Relaxed structures from a DFT study of cyclo[CH2CHCHCHCHCH] adsorbed on Al/Ru-terminated RuAl(110)

They can include metastable forms and reference structures, such as a clean host or a free molecule. Learned potentials proposed many of the starting structures, and made any amorphous part.

A slab (Al32C6H7Ru32), relaxed in rev-vdW-DF2 with the first 32 atoms held:
77
Lattice="10.3674 0 0 -3.4558 9.7744 0 0 0 22.5" pbc="T T F"
Ru 0.864 1.222 6
Al 3.456 1.222 6
Ru 6.048 1.222 6
Al 8.639 1.222 6
Al 0 3.665 6
Ru 2.592 3.665 6
Al 5.184 3.665 6
Ru 7.776 3.665 6
Ru -0.864 6.109 6
Al 1.728 6.109 6
Ru 4.32 6.109 6
Al 6.912 6.109 6
Al -1.728 8.553 6
Ru 0.864 8.553 6
Al 3.456 8.553 6
Ru 6.048 8.553 6
Al 0 0 8.116
Ru 2.592 0 8.116
Al 5.184 0 8.116
Ru 7.776 0 8.116
Ru -0.864 2.444 8.116
Al 1.728 2.444 8.116
Ru 4.32 2.444 8.116
Al 6.912 2.444 8.116
Al -1.728 4.887 8.116
Ru 0.864 4.887 8.116
Al 3.456 4.887 8.116
Ru 6.048 4.887 8.116
Ru -2.592 7.331 8.116
Al 0 7.331 8.116
Ru 2.592 7.331 8.116
Al 5.184 7.331 8.116
Ru 0.875 1.224 10.205
Al 3.464 1.217 10.212
Ru 6.06 1.22 10.228
Al -0.011 3.641 10.197
Ru 2.586 3.669 10.206
Al 5.179 3.67 10.195
Ru 7.779 3.671 10.206
Ru -0.858 6.099 10.216
Al 1.729 6.11 10.212
Ru 4.308 6.113 10.197
Al 6.908 6.113 10.219
Al -1.724 8.543 10.202
Ru 0.867 8.538 10.196
Ru 6.038 8.563 10.23
Al 8.654 1.236 10.29
Al 3.474 8.578 10.259
Al 0.013 0.022 12.246
Al 1.75 2.415 12.319
Al 6.939 2.441 12.261
Ru 4.309 2.482 12.286
Ru 0.822 4.851 12.274
Al 3.399 4.905 12.337
Ru 5.989 4.875 12.296
Ru -2.563 7.332 12.301
Al 0.02 7.3 12.347
Ru 2.576 7.319 12.312
Al 5.176 7.317 12.302
Ru -0.845 9.736 12.295
Al 1.723 9.77 12.295
Al 8.58 4.887 12.354
Ru -0.837 2.504 12.503
Ru 7.782 0.021 12.558
C 9.169 0.087 14.43
C 6.913 0.961 14.516
C 9.732 1.456 14.486
C 8.868 2.584 14.621
H 6.76 3.141 14.654
H 6.414 9.047 14.658
C 4.325 9.61 14.68
H 5.856 0.791 14.757
H 0.395 1.526 14.846
C 7.424 2.319 14.991
H -1.067 3.469 15.096
H 3.977 8.649 15.064
H 7.336 2.321 16.1

A slab (Al32C6H7Ru32), relaxed in rev-vdW-DF2 with the first 32 atoms held:
77
Lattice="10.3674 0 0 -3.4558 9.7744 0 0 0 22.5" pbc="T T F"
Ru 0.864 1.222 6
Al 3.456 1.222 6
Ru 6.048 1.222 6
Al 8.639 1.222 6
Al 0 3.665 6
Ru 2.592 3.665 6
Al 5.184 3.665 6
Ru 7.776 3.665 6
Ru -0.864 6.109 6
Al 1.728 6.109 6
Ru 4.32 6.109 6
Al 6.912 6.109 6
Al -1.728 8.553 6
Ru 0.864 8.553 6
Al 3.456 8.553 6
Ru 6.048 8.553 6
Al 0 0 8.116
Ru 2.592 0 8.116
Al 5.184 0 8.116
Ru 7.776 0 8.116
Ru -0.864 2.444 8.116
Al 1.728 2.444 8.116
Ru 4.32 2.444 8.116
Al 6.912 2.444 8.116
Al -1.728 4.887 8.116
Ru 0.864 4.887 8.116
Al 3.456 4.887 8.116
Ru 6.048 4.887 8.116
Ru -2.592 7.331 8.116
Al 0 7.331 8.116
Ru 2.592 7.331 8.116
Al 5.184 7.331 8.116
Ru 0.87 1.23 10.197
Al 3.46 1.216 10.205
Ru 6.046 1.228 10.214
Al 8.623 1.208 10.233
Al 0 3.667 10.217
Ru 2.597 3.652 10.204
Al 5.204 3.677 10.224
Ru 7.771 3.664 10.221
Ru -0.882 6.119 10.214
Al 1.71 6.096 10.208
Ru 4.3 6.103 10.192
Ru 0.877 8.549 10.213
Al -1.711 8.551 10.217
Al 3.459 8.573 10.224
Ru 6.068 8.557 10.2
Al 6.912 6.096 10.298
Al 5.175 7.318 12.154
Ru 2.607 0.025 12.292
Al 5.183 0.036 12.329
Al 6.906 2.422 12.328
Ru 9.508 2.419 12.299
Ru 4.304 2.461 12.287
Ru 0.869 4.883 12.306
Al 3.458 4.897 12.306
Al 8.647 4.858 12.292
Al -0.029 7.337 12.329
Ru 2.509 7.35 12.284
Al -3.42 9.773 12.288
Al 1.719 2.451 12.351
Ru 4.332 9.696 12.395
Ru 6.021 4.923 12.51
Ru -2.566 7.346 12.46
C 5.17 8.191 14.111
C 6.658 8.125 14.319
H 3.36 6.963 14.361
C 5.111 5.638 14.475
C 6.541 5.611 14.545
C 7.305 6.867 14.533
H 4.74 9.14 14.51
C 4.427 6.982 14.716
H 7.127 9.006 14.774
H 4.591 4.801 14.952
H 7.031 4.756 15.022
H -2.11 6.871 15.071
H 4.354 7.118 15.818

A slab (Al32C6H7Ru32), relaxed in rev-vdW-DF2 with the first 32 atoms held:
77
Lattice="10.3674 0 0 -3.4558 9.7744 0 0 0 22.5" pbc="T T F"
Ru 0.864 1.222 6
Al 3.456 1.222 6
Ru 6.048 1.222 6
Al 8.639 1.222 6
Al 0 3.665 6
Ru 2.592 3.665 6
Al 5.184 3.665 6
Ru 7.776 3.665 6
Ru -0.864 6.109 6
Al 1.728 6.109 6
Ru 4.32 6.109 6
Al 6.912 6.109 6
Al -1.728 8.553 6
Ru 0.864 8.553 6
Al 3.456 8.553 6
Ru 6.048 8.553 6
Al 0 0 8.116
Ru 2.592 0 8.116
Al 5.184 0 8.116
Ru 7.776 0 8.116
Ru -0.864 2.444 8.116
Al 1.728 2.444 8.116
Ru 4.32 2.444 8.116
Al 6.912 2.444 8.116
Al -1.728 4.887 8.116
Ru 0.864 4.887 8.116
Al 3.456 4.887 8.116
Ru 6.048 4.887 8.116
Ru -2.592 7.331 8.116
Al 0 7.331 8.116
Ru 2.592 7.331 8.116
Al 5.184 7.331 8.116
Ru 0.861 1.219 10.213
Al 3.455 1.231 10.211
Ru 6.049 1.211 10.193
Al 8.655 1.234 10.231
Al 5.157 3.649 10.216
Ru 2.559 3.673 10.216
Ru 7.749 3.653 10.178
Ru -0.839 6.109 10.213
Al 1.751 6.12 10.208
Ru 4.337 6.098 10.204
Al 6.93 6.132 10.238
Al -1.729 8.546 10.235
Al 3.473 8.548 10.222
Ru 6.066 8.545 10.23
Ru 0.872 8.565 10.197
Al -0.008 3.655 10.274
Al 8.565 4.853 12.162
Ru 2.608 0.031 12.29
Ru 7.804 0.028 12.298
Al 1.695 2.448 12.311
Ru 4.295 2.421 12.311
Al 6.856 2.438 12.288
Al 3.425 4.869 12.318
Ru 5.972 4.903 12.279
Ru 2.618 7.33 12.29
Al 0.007 7.359 12.265
Al 5.188 7.365 12.331
Al -3.424 9.772 12.331
Al 1.758 9.761 12.34
Ru 9.447 2.503 12.442
Ru 0.882 4.952 12.459
Ru -2.537 7.243 12.522
C -1.13 4.029 14.198
C 0.182 6.165 14.319
C -1.101 6.98 14.32
H 7.072 4.317 14.498
C 0.14 4.734 14.451
C 8.008 6.291 14.475
H 9.238 2.978 14.579
C 8.03 4.801 14.791
H 1.02 6.673 14.807
H -0.993 7.955 14.806
H 0.92 4.236 15.037
H 7.244 6.829 15.05
H 8.103 4.695 15.897

A slab (Al32C6H7Ru32), relaxed in rev-vdW-DF2 with the first 32 atoms held:
77
Lattice="10.3674 0 0 -3.4558 9.7744 0 0 0 22.5" pbc="T T F"
Ru 0.864 1.222 6
Al 3.456 1.222 6
Ru 6.048 1.222 6
Al 8.639 1.222 6
Al 0 3.665 6
Ru 2.592 3.665 6
Al 5.184 3.665 6
Ru 7.776 3.665 6
Ru -0.864 6.109 6
Al 1.728 6.109 6
Ru 4.32 6.109 6
Al 6.912 6.109 6
Al -1.728 8.553 6
Ru 0.864 8.553 6
Al 3.456 8.553 6
Ru 6.048 8.553 6
Al 0 0 8.116
Ru 2.592 0 8.116
Al 5.184 0 8.116
Ru 7.776 0 8.116
Ru -0.864 2.444 8.116
Al 1.728 2.444 8.116
Ru 4.32 2.444 8.116
Al 6.912 2.444 8.116
Al -1.728 4.887 8.116
Ru 0.864 4.887 8.116
Al 3.456 4.887 8.116
Ru 6.048 4.887 8.116
Ru -2.592 7.331 8.116
Al 0 7.331 8.116
Ru 2.592 7.331 8.116
Al 5.184 7.331 8.116
Ru 0.869 1.223 10.213
Al 3.441 1.208 10.231
Ru 6.047 1.232 10.193
Al 8.642 1.212 10.21
Al 0.002 3.67 10.235
Ru 2.574 3.672 10.229
Al 5.168 3.669 10.222
Ru 7.769 3.652 10.198
Ru -0.888 6.107 10.213
Al 1.712 6.085 10.238
Ru 4.304 6.119 10.204
Al 6.89 6.098 10.208
Ru 6.082 8.545 10.216
Ru 0.893 8.564 10.178
Al 3.485 8.569 10.216
Al -1.718 8.562 10.274
Al 0.078 7.362 12.162
Al 5.244 0.004 12.287
Ru 7.805 0.022 12.311
Al 1.699 2.443 12.33
Ru 4.294 2.413 12.298
Ru 9.49 2.411 12.289
Al 6.883 2.455 12.34
Al 3.456 4.85 12.33
Ru 6.025 4.887 12.291
Al 8.636 4.857 12.266
Ru 2.672 7.313 12.279
Al 5.217 7.348 12.318
Al -3.417 9.767 12.311
Ru -0.802 9.712 12.442
Ru 0.813 4.971 12.519
Ru 7.76 7.264 12.46
C -0.579 8.184 14.199
C -0.623 5.234 14.319
C -1.902 6.054 14.319
C -1.853 7.485 14.449
C 0.638 5.916 14.474
H 1.587 7.883 14.494
H -0.574 9.233 14.583
H -0.736 4.26 14.805
H 7.627 5.552 14.812
C 0.626 7.405 14.789
H 1.4 5.372 15.046
H -2.629 7.988 15.035
H 0.558 7.51 15.895
